First-principles data

When CuSiAsS (R3m, #160) (T/K = 300) is calculated with r2SCAN, the cubic forces at classical thermal displacements percent of harmonic is 17, the four phonon percent of heat carrying phonons scattering is 14 and the tunnelling percent of conductivity is 1.

We ran r²SCAN+rVV10 on SrAl2Se4 (Cccm) (at 600 K) and found that its cubic forces at classical thermal displacements percent of harmonic is 24, its four phonon percent of heat carrying phonons scattering is 13 and its tunnelling percent of conductivity is 12.

We ran r²SCAN+U on o-YMnO3 (T/K = 300) and found that its cubic forces at classical thermal displacements percent of harmonic is 15, its four phonon percent of heat carrying phonons scattering is 5 and its tunnelling percent of conductivity is 9.

When ThSnI6 (P-31c, #163) (T/K = 300) is calculated with r²SCAN+rVV10, the cubic forces at classical thermal displacements percent of harmonic is 25, the four phonon percent of heat carrying phonons scattering is 20 and the tunnelling percent of conductivity is 35.

When defect chalcopyrite HgGa2S4 (T/K = 300) is calculated with r2SCAN, the cubic forces at classical thermal displacements percent of harmonic is 19, the four phonon percent of heat carrying phonons scattering is 16 and the tunnelling percent of conductivity is 3.

We ran r²SCAN+rVV10 on RhTe6Br3 (R-3c, #167) (T/K = 300) and found that its cubic forces at classical thermal displacements percent of harmonic is 18, its four phonon percent of heat carrying phonons scattering is 14 and its tunnelling percent of conductivity is 9.

We ran r2SCAN on YCu3S3 (P-31m) (at 300 K) and found that its cubic forces at classical thermal displacements percent of harmonic is 23, its four phonon percent of heat carrying phonons scattering is 28 and its tunnelling percent of conductivity is 16.

We ran r²SCAN+rVV10 on wurtzite InSb (P63mc, #186) (T/K = 600) and found that its cubic forces at classical thermal displacements percent of harmonic is 27, its four phonon percent of heat carrying phonons scattering is 37 and its tunnelling percent of conductivity is 1.

When Ga5P3Te3 (Pmm2, #25) (T/K = 300) is calculated with r²SCAN+rVV10, the cubic forces at classical thermal displacements percent of harmonic is 16, the four phonon percent of heat carrying phonons scattering is 13 and the tunnelling percent of conductivity is 1.

We ran r2SCAN on X2-Sc2SiO5 (T/K = 600) and found that its cubic forces at classical thermal displacements percent of harmonic is 19, its four phonon percent of heat carrying phonons scattering is 14 and its tunnelling percent of conductivity is 48.

When Ba2BiAlO6 (Fm-3m) (at 600 K) is calculated with r2SCAN, the cubic forces at classical thermal displacements percent of harmonic is 23, the four phonon percent of heat carrying phonons scattering is 14 and the tunnelling percent of conductivity is 21.

When Ba2Fe3O8 (P-1, #2) (T/K = 300) is calculated with r²SCAN+U, the cubic forces at classical thermal displacements percent of harmonic is 17, the four phonon percent of heat carrying phonons scattering is 8 and the tunnelling percent of conductivity is 10.